{"compound": "surface reaction cyclo[C(CH2CH3)(SiH3)CHCHCHCH](ads) → cyclo[C(CH2CH3)(SiH2)CHCHCHCH](ads) + H(ads) on IrSi(011) (Si termination, b < a < c setting)", "method": "harmonic transition-state theory on rev-vdW-DF2", "remark": "this method missed its lab check on barriers; a much lower path may exist; it probably has a faster way to split; only an estimate, as no saddle converged", "base-10 logarithm of the forward reaction rate constant in s⁻¹ at 200 °C": -1.6, "base-10 logarithm of the forward reaction rate constant in s⁻¹ at 300 °C": 1.0, "base-10 logarithm of the forward reaction rate constant in s⁻¹ at 400 °C": 2.7, "300 °C reverse rate constant per site at unit coverages, log10(k/s⁻¹)": -11.5, "base-10 logarithm of the reactive sticking coefficient at 300 °C": -3.1}
{"compound": "CH3CH2C(O)CHCCHC(ads) → CH3CHC(O)CHCCHC(ads) + H(ads) on the Ru(0001) surface", "method": "harmonic transition-state theory on RPBE//rev-vdW-DF2", "base-10 logarithm of the forward reaction rate constant in s⁻¹ at 200 °C": 8.6, "base-10 logarithm of the forward reaction rate constant in s⁻¹ at 300 °C": 9.3, "base-10 logarithm of the forward reaction rate constant in s⁻¹ at 400 °C": 9.9, "300 °C reverse rate constant per site at unit coverages, log10(k/s⁻¹)": 9.1}
{"compound": "reaction Rh(cod)(Cp)* → Rh(cod)* + (Cp)* on Rh(111) precovered with 10.2 H per nm²", "system": "1.57 nm² cell, cod: 1,5-cyclooctadiene", "method": "harmonic transition-state theory on rev-vdW-DF2", "remark": "this method missed its lab check on clean surfaces' barriers; the saddle is mainly another motion than the bond's breaking; may be too fast, as any rise to the separated fragments isn't counted", "base-10 logarithm of the forward reaction rate constant in s⁻¹ at 200 °C": 5.0, "base-10 logarithm of the forward reaction rate constant in s⁻¹ at 300 °C": 6.4, "base-10 logarithm of the forward reaction rate constant in s⁻¹ at 400 °C": 7.3}
{"compound": "reaction Ta(N(CH3)2)2* → Ta(CH3NCH2)(N(CH3)2)* + H* on N-terminated ε-TaN(10-11)", "method": "harmonic transition-state theory on rev-vdW-DF2", "remark": "this method missed its lab check on barriers; the barrier may be too low, as DFT didn't follow the whole path", "base-10 logarithm of the forward reaction rate constant in s⁻¹ at 200 °C": 8.4, "base-10 logarithm of the forward reaction rate constant in s⁻¹ at 300 °C": 9.0, "base-10 logarithm of the forward reaction rate constant in s⁻¹ at 400 °C": 9.5, "300 °C reverse rate constant per site at unit coverages, log10(k/s⁻¹)": 0.7}
{"compound": "Al(CH3)3Br(ads) → Al(CH3)3(ads) + Br(ads) on the Mo(110) surface", "method": "harmonic transition-state theory on rev-vdW-DF2", "remark": "this method missed its lab check on barriers; an adsorbate has partly split; a pose with a barely broken bond is lower; the path may rise further; only an estimate, as no saddle converged; further bonds break past the saddle", "base-10 logarithm of the forward reaction rate constant in s⁻¹ at 200 °C": 11.8, "base-10 logarithm of the forward reaction rate constant in s⁻¹ at 300 °C": 11.8, "base-10 logarithm of the forward reaction rate constant in s⁻¹ at 400 °C": 11.8}
{"compound": "dissociation of adsorbed SiCl2CH3 into SiClCH3* and Cl* on Si-terminated t-MoSi2(112) (tetragonal)", "method": "harmonic transition-state theory on optB88-vdW//rev-vdW-DF2", "remark": "the same calculation in rev-vdW-DF2 missed its lab check on barriers; no saddle, as the path falls straight to the products", "base-10 logarithm of the forward reaction rate constant in s⁻¹ at 200 °C": 7.1, "base-10 logarithm of the forward reaction rate constant in s⁻¹ at 300 °C": 8.0, "base-10 logarithm of the forward reaction rate constant in s⁻¹ at 400 °C": 8.6, "300 °C reverse rate constant per site at unit coverages, log10(k/s⁻¹)": 6.1}
{"compound": "decomposition of adsorbed CH3NCH to adsorbed CH3N and adsorbed CH on N/Ti-terminated TiN(100)", "method": "harmonic transition-state theory on optB88-vdW//rev-vdW-DF2", "remark": "the same calculation in rev-vdW-DF2 missed its lab check on barriers", "base-10 logarithm of the forward reaction rate constant in s⁻¹ at 200 °C": -4.5, "base-10 logarithm of the forward reaction rate constant in s⁻¹ at 300 °C": -1.4, "base-10 logarithm of the forward reaction rate constant in s⁻¹ at 400 °C": 0.7, "300 °C reverse rate constant per site at unit coverages, log10(k/s⁻¹)": 7.5}
{"compound": "BO* → B* + O* on Al/Rh-terminated RhAl(110)", "method": "harmonic transition-state theory on optB88-vdW//rev-vdW-DF2", "remark": "the same calculation in rev-vdW-DF2 missed its lab check on barriers", "base-10 logarithm of the forward reaction rate constant in s⁻¹ at 200 °C": -7.5, "base-10 logarithm of the forward reaction rate constant in s⁻¹ at 300 °C": -4.2, "base-10 logarithm of the forward reaction rate constant in s⁻¹ at 400 °C": -1.9, "300 °C reverse rate constant per site at unit coverages, log10(k/s⁻¹)": 5.7}
{"compound": "surface step SiCl2OH(ads) → SiCl2(ads) + OH(ads) on CsCl-structured RuSi(110) with mixed Ru/Si termination", "method": "harmonic transition-state theory on rev-vdW-DF2", "remark": "this method missed its lab check on barriers", "base-10 logarithm of the forward reaction rate constant in s⁻¹ at 200 °C": 1.9, "base-10 logarithm of the forward reaction rate constant in s⁻¹ at 300 °C": 3.8, "base-10 logarithm of the forward reaction rate constant in s⁻¹ at 400 °C": 5.2, "300 °C reverse rate constant per site at unit coverages, log10(k/s⁻¹)": 10.0}
{"compound": "dissociation of adsorbed Al(CH3)2ClF into adsorbed Al(CH3)ClF and CH3 on the Al-terminated Al3Ta(110) surface", "method": "harmonic transition-state theory on optB88-vdW//rev-vdW-DF2", "remark": "the same calculation in rev-vdW-DF2 missed its lab check on barriers", "base-10 logarithm of the forward reaction rate constant in s⁻¹ at 200 °C": 1.5, "base-10 logarithm of the forward reaction rate constant in s⁻¹ at 300 °C": 3.2, "base-10 logarithm of the forward reaction rate constant in s⁻¹ at 400 °C": 4.5, "300 °C reverse rate constant per site at unit coverages, log10(k/s⁻¹)": 1.9}
{"compound": "Mo(NH)Br3* → MoNBr3* + H* on the Mo/N-terminated β-Mo2N(001) surface", "method": "harmonic transition-state theory on RPBE//rev-vdW-DF2", "remark": "the program warned about an electronic state", "base-10 logarithm of the forward reaction rate constant in s⁻¹ at 200 °C": 3.9, "base-10 logarithm of the forward reaction rate constant in s⁻¹ at 300 °C": 5.5, "base-10 logarithm of the forward reaction rate constant in s⁻¹ at 400 °C": 6.6}
{"compound": "reaction W(CH3NCH2)(N(CH3)2)* → W(N(CH3)2)* + CH3NCH2* on W(110)", "method": "harmonic transition-state theory on rev-vdW-DF2", "remark": "this method missed its lab check on barriers", "base-10 logarithm of the forward reaction rate constant in s⁻¹ at 200 °C": 1.0, "base-10 logarithm of the forward reaction rate constant in s⁻¹ at 300 °C": 3.1, "base-10 logarithm of the forward reaction rate constant in s⁻¹ at 400 °C": 4.7, "300 °C reverse rate constant per site at unit coverages, log10(k/s⁻¹)": 8.1}